platinum nickel germanide (PtNiGe₂) (space group P2₁/m)
functional: PET-OMat-S (machine-learned potential)
formation energy: -0.38 eV/atom

MoVS₂Se₂ (space group P6̄m2)
functional: PBE+D3(BJ)
average DOS within approximately ±0.4 eV of the Fermi level: 0.397 states/eV per atom
spin polarization around the Fermi energy: -25.32 %
maximum spin magnetic moment on a single atom: 0.637 Bohr magnetons

MnPSe₃ (space group C2/m)
functional: rVV10
remark: not the ground state
formation energy: -0.19 eV/atom

Pb4Te3Se (space group Pm-3m)
functional: PBEsol
mass density: 8.313 g/cm3
mean NN distance: 3.182 Å
lattice parameter a: 6.364 Å
average bond length from Se to its 6 closest atoms: 3.182 Å
average bond length from Te to its 6 closest atoms: 3.182 Å

W₂MoS₅Te (space group Cm), neutral sulfur vacancy defect (v_S) (site 2 of 5), simulation box of 27 atoms
functional: r²SCAN+D3(BJ)
mean outward displacement of first-shell atoms from the defect site: -0.015 Å
maximum atomic displacement in the host lattice: 0.073 Å

gallium aluminum phosphide (GaAl₂P₃) (space group P1), aluminum-site tin (Sn_Al) (site 2 of 4), 1 in every 8 substituted
functional: MACE-MPA-0 (machine-learned potential)
substitution energy E_sub: 1.41 eV

lutetium aluminum oxide (LuAlO₃) (space group R3c)
functional: PBEsol
formation energy: -3.51 eV/atom

intermetallic CuAuSn, (001)-oriented slab, ~13 Å thick, outermost Sn replaced by Si
functional: PBE
mean NN distance: 2.636 Å
z_max − z_min of the atomic positions: 9.960 Å
distance from a substituent to the closest unsubstituted atom of the slab: 2.523 Å